Compound, Symmetry, System, Theory, Remark, Result
pyrite-type ZnSe2, -, (201) surface plane, DFT (r2SCAN), -, γ_surf 0.34 J m-2
La8Ti8NbSb7O48, P312, (11-20) surface plane, DFT (r2SCAN), perhaps lowered by a distortion, γ_surf 1.64 J m-2
Ti2SiC, P63/mmc, sulfur interstitial, DFT (r2SCAN), with the framework broken, single-atom sulfur binding energy in the host -0.92 eV
BaMgIn11, C2/m, -, r2SCAN+rVV10, -, density 6.74 g/cm^3; E_hull (compound itself excluded from the hull) 53 meV/atom; cohesive energy (E_coh) 2.72 eV per atom; density of states at the Fermi level 0.39 per eV per atom